Computed values

With rev-vdW-DF2, we obtain for a neutral Sb vacancy (4-fold site) in Ba2Pd4SnSb3 in P-4m2 (30-atom cell) an electronic density of states near the Fermi level (within about 0.4 eV) of 0.563 states/eV per atom.

With r2SCAN+rVV10, we obtain for a neutral B interstitial in Zr2PbO2 in I4/mmm (25-atom cell) an electronic density of states near the Fermi level (within about 0.4 eV) of 0.288 states/eV per atom.

Calculations on a neutral B interstitial defect in CaLa$_{2}$Si$_{2}$ in P4/mbm (30-site supercell) with GGA-PBEsol yield an electronic density of states near the Fermi level (within about 0.4 eV) of 0.550 states/eV per atom.

With r²SCAN, we obtain for a neutral In-on-S antisite (4-fold site) in Co$_{4}$InS$_{8}$ in F$\bar{4}$3m (26-atom supercell, referenced to the pure elements) an E$_{f}$ of 1.58 eV.

Calculations on Cu$_{4}$Al$_{3}$ in R3 with PET-MAD-S 1.6 (machine-learned potential) yield an elastic constant C$_{44}$ of 25.88 GPa, a highest zone-center phonon frequency of the computed cell of 356.4 cm⁻¹, a VRH Poisson's ratio of 0.379, a polycrystalline longitudinal sound velocity of 5.025 km s⁻¹, a speed of sound (shear waves, polycrystal) of 2.219 km s⁻¹ and a Debye temperature from elastic constants of 318.2 K.

Calculations on Sn4Ge6S2Te5Se3 in Pm with r²SCAN (remark: doubtful: so small a gap may close between the k-points) yield an optical transition energy (median) of 1.723 eV.

Calculations on the (10-11) surface of IrCo in R-3m (9.1 Å film) with GGA-PBEsol (remark: doubtful: this method may have relaxed the cell to another structure than the given one) yield a vacuum work function of 5.20 eV.

With vdW-DF-cx, we obtain for a neutral missing Pt atom (5-fold site) in La$_{2}$RuPt$_{3}$As$_{4}$ in P$\bar{4}$m2 (30-atom supercell, referenced to the pure elements) (remark: doubtful: it includes the strain energy of another functional's geometry) an E$_{f}$ of 1.13 eV.

Calculations on the (100) surface of SrSbO2Cl in Cmcm (8.5 Å film) with vdW-DF2 yield a calculated VBM–CBM gap of 1.79 eV.

With r2SCAN+D3(BJ), we obtain for a (11$\bar{2}$0)-oriented surface of SrBeAsH in P3m1 (thickness t = 7.9 Å) a CBM depth below vacuum of 2.67 eV.

With DFT-LDA, we obtain for Ca incorporated on the Sn sublattice (site 2 of 2) in SnS$_{2}$ in R$\bar{3}$m (1-in-12 replacement) (remark: doubtful: the moment doesn't fit the electron count, so bands are partly filled on this k-mesh) a total spin moment m$_{s}$ of the cell of 1.77 μ_B and a largest local spin magnetic moment μ$_{spin}$ of 0.416 μ_B.

With GGA-PBEsol, we obtain for a neutral Pd vacancy (site 2 of 2) in Pd3Au12In in P4/mmm (32-atom cell, from the pure elements) an E$_{f}$ of 0.83 eV.

Calculations on CrNi5 in P4/mmm with r²SCAN yield a unit-cell parameter a of 2.451 Å, a c-axis lattice parameter of 10.61 Å, a crystal density of 9.002 g/cm3, a mean nearest-neighbour (NN) spacing of 2.450 Å and a minimum interatomic distance of 2.449 Å.

With EAM (force field), we obtain for Ti3Co2Cu in P4/mmm a Voigt–Reuss–Hill shear modulus of 31.38 GPa, a modulus of elasticity (Hill average) of 86.79 GPa, an elastic constant C$_{11}$ of 131.7 GPa, an elastic constant C$_{12}$ of 117.7 GPa, an elastic constant C$_{13}$ of 121.3 GPa and an elastic constant C$_{33}$ of 126.0 GPa.

Calculations on a (010)-oriented surface of Ni$_{2}$CuAl$_{4}$ in Amm2 (thickness t = 4.1 Å) with r²SCAN yield a calculated VBM–CBM gap of 0.00 eV.

With SevenNet-0 (machine-learned potential), we obtain for a neutral missing Fe atom (site 2 of 5) in Fe$_{7}$NiB$_{4}$ in Amm2 (36-atom supercell, referenced to the pure elements) an E$_{f}$ of 2.10 eV.

With r²SCAN, we obtain for a neutral missing Pt atom in PtPdTe$_{2}$Se$_{2}$ in Pc (24-site supercell) a calculated gap between the highest occupied and lowest unoccupied levels of 0.000 eV.

With r²SCAN, we obtain for a neutral In-on-Ti antisite in TiRuRhIn in F$\bar{4}$3m (32-site supercell) an electronic density of states near the Fermi level (within about 0.4 eV) of 0.195 states/eV per atom.

Calculations on InCrO$_{3}$ in R$\bar{3}$ with r²SCAN yield a net magnetization of 0.60 μB per atom.

With r²SCAN, we obtain for Fe incorporated on the Pt sublattice (next to 11 Cu and 1 Pt) in Pt$_{3}$Cu$_{8}$ in C2/m (1-in-9 replacement) a unit-cell parameter a of 8.191 Å, a lattice parameter b of 3.706 Å, a c-axis lattice parameter of 9.446 Å, an average bond length at the dopant site (12 nearest neighbors) of 2.586 Å and a relative change in volume per atom of -0.600 %.

Calculations on Sc$_{3}$Hf$_{2}$N$_{4}$ in C2/m with GGA-PBEsol yield an electronic density of states near the Fermi level (within about 0.4 eV) of 0.307 states/eV per atom.

Calculations on Te incorporated on the Br sublattice in Cs$_{2}$VBr$_{6}$ in Fm$\bar{3}$m (1-in-24 replacement) with r²SCAN (remark: doubtful: the cells may differ in a second way, such as a distortion that only some of them made, so their differences needn't come from the stated change) yield an electronic density of states near the Fermi level (within about 0.4 eV) of 0.279 states/eV per atom, a spin polarization ratio near the Fermi energy of 81.24 % and a largest local spin magnetic moment μ$_{spin}$ of 1.535 μ_B.

Calculations on Ti$_{2}$Co$_{3}$Si in P6$_{3}$/mmc with HISS yield an electronic density of states near the Fermi level (within about 0.4 eV) of 0.524 states/eV per atom.

With r2SCAN+rVV10, we obtain for B incorporated on the C sublattice in Fe$_{2}$CoGaC in P2/m (1-in-6 replacement) an electronic density of states near the Fermi level (within about 0.4 eV) of 0.587 states/eV per atom, a spin polarization ratio near the Fermi energy of -41.67 %, a total spin moment m$_{s}$ of the cell of 31.76 μ_B and a largest local spin magnetic moment μ$_{spin}$ of 2.179 μ_B.